First-principles data

GFN1-xTB (tight binding) run on Ga2AlBP4 in R3m, -2.25% biaxial strain in the (11-20) plane finished: volume = 19.1 Å³/atom
OFR2 run on Ga3BN2P2 in P-4m2 finished: volume = 13.4 Å³/atom
vdW-DF3-opt1 run on Au3SF2 in Immm finished: density of states within about 0.2 eV of the Fermi level = 0.244 states/eV per atom
r2SCAN+rVV10 run on CuBiTe in Pmn2_1 (remark: doubtful) finished: density of states within about 0.2 eV of the Fermi level = 0.303 states/eV per atom
LDA run on Hf2ZrAu3Ag3Zn3 in Imm2 (remark: doubtful: it includes the strain energy of another functional's geometry) finished: formation energy = -0.34 eV/atom
PBEsol run on HfTaNb2C4 in Cmmm finished: volume = 11.3 Å³/atom
PET-OMat-S (machine-learned potential) run on ordered AlP0.2As0.4Sb0.4 in Imm2 finished: formation energy = -0.34 eV/atom
PBEsol run on Ti4SiC2As in P-6m2 finished: density of states within about 0.2 eV of the Fermi level = 0.450 states/eV per atom, shear modulus (Hill average) = 98.24 GPa, Young's modulus (Hill average) = 249.0 GPa, elastic constant C11 = 261.9 GPa, elastic constant C12 = 121.6 GPa, elastic constant C13 = 135.8 GPa
PBEsol run on LiCu2Si in Fm-3m, pressurized to 20 GPa finished: bulk modulus = 205 GPa
r2SCAN+rVV10 run on Zr4AuCu in Cmmm finished: formation energy = -0.29 eV/atom
PET-MAD-S 1.6 (machine-learned potential) run on YZr2Rh2Pt in I4/mmm finished: elastic Debye temperature = 220.1 K
r²SCAN run on LaAgMgAl4 in P4/mmm, on the lattice of LaAgMgIn4 finished: lowest optical phonon at the zone centre (negative if imaginary) = 56.22 cm⁻¹
HSE06 run on FrCdCl3 in Pm-3m, strained +0.75% in shear between [110] and [001] finished: calculated band gap = 3.10 eV
rev-vdW-DF2 run on Y2CuTe in R3m, lattice parameters set to Y2PdTe values finished: density of states within about 0.2 eV of the Fermi level = 0.840 states/eV per atom, mean Fermi velocity = 2.699 10⁵ m/s
PBEsol run on Rb2KTlI4 in P2/m, uniaxial strain ε = +2.4% along [100] (remark: without LO-TO splitting) finished: highest zone-center phonon = 108 cm-1
PET-OMat-S (machine-learned potential) run on SrAg2S2 in I41/amd, -1% uniaxial strain along [110] finished: volume = 24.4 Å³/atom
HSE06 run on FrCsAg2Te2 in P-3m1 finished: density = 5.885 g/cm³, mean distance to the nearest neighbour = 3.204 Å, lattice constant a = 4.861 Å, lattice constant c = 11.40 Å, mean distance from the Cs site to its 12 nearest neighbours = 3.971 Å
HSEsol run on Bi2Te3-type In2Te3 in R-3m, uniaxial strain ε = -2.4% along [0001] finished: calculated band gap = 0.00 eV [experimental value: unstrained In2Te3 (F-43m): band gap 1.2 eV]
PET-OMAD-S (machine-learned potential) run on YPd2Ag4 in I4/mmm finished: lowest optical phonon at the zone centre (negative if imaginary) = 61.41 cm⁻¹
r²SCAN run on AlIr2Sn2 in P-3m1 finished: formation energy = -0.42 eV/atom
AM05 run on La2NbAsO8 in I-4m2 (remark: doubtful) finished: hole mass (harmonic mean over directions) = 1.789 m_e
r²SCAN run on Rb2Li2SiO4 in C2/m finished: hole mass (harmonic mean over directions) = 2.043 m_e
PBEsol run on rock-salt ZnO in Fm-3m, +1% uniaxial strain along [001], other dimensions held finished: energy relative to the unstrained cell = 0.630 meV/atom, uniaxial stress, positive in tension = 2.422 GPa
MACE-MPA-0 (machine-learned potential) run on HfZrCo2Zn in Imm2, +0.75% uniaxial strain along [010] finished: energy relative to the unstrained cell = 0.412 meV/atom, uniaxial stress, positive in tension = 1.110 GPa
optPBE-vdW run on In3AlSbAs3 in Cm finished: formation energy = -0.24 eV/atom
HSE06 run on ZnSiAs2 in Pna2_1 finished: calculated band gap = 1.69 eV [experimental value: ZnSiAs2 (chalcopyrite, I-42d): band gap 1.7 eV (300 K, direct)]
PET-MAD-S 1.6 (machine-learned potential) run on CuAgZnSnS4 in I-4 finished: formation energy = -0.55 eV/atom
PBEsol run on K2MgGeSeS3 in Cm finished: longitudinal speed of sound in a polycrystal = 3.915 km/s, transverse speed of sound in a polycrystal = 2.218 km/s, elastic Debye temperature = 254.5 K
HSE06 run on Pt4ZnCuAl2 in Cmmm finished: calculated band gap = 0.00 eV
SOGGA11 run on ordered WS0.25Se1.75 in P3m1 (remark: doubtful: it includes the strain energy of another functional's geometry) finished: formation energy = -0.27 eV/atom
r2SCAN0+SOC run on KZrAsO5 in C2/c finished: calculated smallest direct gap = 6.207 eV
PBEsol run on WAl3 in P4/mmm (remark: without LO-TO splitting) finished: highest zone-center phonon = 337 cm-1